| Crystal | System | Theory | Remark | O 1s core-level binding energy (CLBE, from the surface's pre-adsorption vacuum level, aligned to one measured peak) [eV] | O 1s binding energy shift relative to the substrate peak [eV] |
|---|---|---|---|---|---|
| (101) surface of α-cristobalite SiO2 with a single-silanol density of 4.9 nm⁻² | O atom (in C4H12NO3Si; bonded to C and O) of the adsorbed product of the step O-SiMe2(NMe2)* + O3 → O-SiMe2(NMeCH2-OOOH)* (earlier: SiMe2(NMe2)2 binds at O-H and loses NMe2 as HNMe2), θ = 0.61 nm⁻² | HSE06 ΔSCF on r²SCAN+rVV10 geometries | its lab check passed, but had no case like this; the product may have lower forms; less sure, as electrons probably drifted into a level that the hole pulls down | 539.60 | 1.64 |